Calculated properties

Compound	Symmetry	Case	Theory	Strain energy per atom [meV/atom]	avg. in-plane stress (+ = tension) [GPa]
InGaPSb	#156	+1% equibiaxial strain in (0001), other strain components zero	DFT (PBE)	1.837	1.317